Simulation summary

Crystal & Symmetry & System & Functional & Remark & Result \\
\hline
TiCoGa2 & Cmcm, No. 63 & (001) surface, 12.3 Å thin film & DFT (LDA) & - & density of states within about 0.2 eV of the Fermi level 0.498 states/eV per atom \\
Mg5Zn4 & I4/mmm & (100) surface, 17.5 Å film & r2SCAN+D3(BJ)-ATM & - & surface energy 0.9 J/m² \\
Ga3PAs2 & C2 & (100) surface, 11.8 Å film & DFT (PBEsol) & - & surface energy 0.8 J/m² \\
Ti4Ag3Au5 & Imm2, No. 44 & - & AM05 & doubtful: it includes the strain energy of another functional's geometry & formation energy -0.2 eV per atom \\
CaCuO2 & Cmcm, No. 63 & P substitutional on O (P_{O}) (3-fold site), 1 out of 16 & hybrid DFT (HSE06) & - & density of states within about 0.4 eV of the Fermi level 0.132 states/eV per atom \\
WSTe & - & neutral Te-on-W antisite (12-fold site) in a sheet, 36-atom cell & r2SCAN-L & - & ionization potential 4.7 eV \\
Pb5S2SeTe2 & Imm2, No. 44 & (010) surface, 9.3 Å thin film & DFT (r2SCAN) & - & ionization potential 4.7 eV \\
La2ZnN2 & I4/mmm & Ga substituting for Zn, 1 in 5 & DFT (LDA) & - & density of states within about 0.4 eV of the Fermi level 0.245 states/eV per atom \\
MgCuSi & P31m, No. 157 & neutral Cu on the Si site (Cu_{Si}) (next to 6 Cu and 3 Mg), supercell size: 27 atoms & DFT (r2SCAN) & - & mean outward shift of the defect site's first shell of neighbours 0.013 Å; largest shift of a host atom 0.090 Å \\
Ta3B4 & Immm & Pb substituting for Ta (7-fold site), 1 in 15 & WC & doubtful: it includes the strain energy of another functional's geometry & substitution energy 7.3 eV \\
Pt2Pd7 & P-31m, No. 162 & (11-20) surface, 9.5 Å thin film & r2SCAN+D3(BJ) & - & computed band gap 0.0 eV \\
MgCdZn2O4 & I-42m, No. 121 & neutral Mg on the Zn site (Mg_{Zn}), supercell size: 32 atoms & DFT (r2SCAN) & - & mean outward shift of the defect site's first shell of neighbours -0.014 Å; largest shift of a host atom 0.023 Å \\
InGaSe3 & Cmc2_1, No. 36 & - & N12 & doubtful: it includes the strain energy of another functional's geometry & formation energy -0.5 eV per atom \\
Ti7Co3 & P6_3mc, No. 186 & neutral interstitial H atom (H_{i}), supercell size: 40 atoms & hybrid DFT (HSE06) & - & density of states within about 0.4 eV of the Fermi level 0.791 states/eV per atom \\
Nb2WCrC2 & P4mm & neutral Nb-on-W antisite, 24-atom cell, from the pure elements & hybrid DFT (HSE06) & doubtful: it includes the strain energy of another functional's geometry & formation energy -0.6 eV \\
Hf2Ir2CoNiAl2 & P-4m2 & Pt substituting for Ir (site 1 of 2), 1 in 8 & DFT (PBEsol) & - & density of states within about 0.4 eV of the Fermi level 0.545 states/eV per atom; spin polarisation near the Fermi level 5.92 %; largest spin moment on one atom 1.053 μB \\
MgLaSi2 & I4_1/amd, No. 141 & (110) surface, 7.6 Å thin film & hybrid DFT (HSE06) & doubtful & density of states within about 0.2 eV of the Fermi level 0.264 states/eV per atom \\
HfZr2TiTe8 & P2/m, No. 10 & sheet, 2 monolayers & r2SCAN+D3(BJ) & - & work function 5.0 eV \\
ordered Ga0.4Al0.6P & Cm, No. 8 & - & DFT (PBEsol) & - & median energy of the optical transitions 4.534 eV \\
LaNiGe3 & I4mm & (100) surface, 4.4 Å film & DFT (r2SCAN) & - & work function 4.2 eV \\
Ta3WMo8 & Immm, No. 71 & (001) surface, 9.5 Å thin film & DFT (r2SCAN) & - & surface energy 3.6 J/m² \\
half-Heusler VRuSb & - & Ir substitutional on Ru (Ir_{Ru}), 1 out of 8 & DFT (r2SCAN) & doubtful: the moment doesn't fit the electron count, so bands are partly filled on this k-mesh & net spin moment of the cell 0.778 μB; largest spin moment on one atom 0.182 μB \\
Sr4Pt2Cd6Al5Ga3 & Fmm2, No. 42 & - & DFT (r2SCAN) & - & density 6.380 g/cm³; mean distance to the nearest neighbour 2.799 Å; lattice constant a 9.028 Å; lattice constant b 9.068 Å; lattice constant c 22.37 Å; mean distance from Ga to its 4 nearest neighbours 2.742 Å \\
Co2WSiGe & Cmcm, No. 63 & - & DFT (LDA) & - & formation energy 0.0 eV per atom \\